At the rev-vdW-DF2 level, HN(CH3)2 on the mixed aluminum/nickel-terminated NiAl (110) surface shows a shortest N-Al distance (adsorbate N, surface Al) of 2.13 Å and a C–N bond length in the adsorbate of 1.48 Å.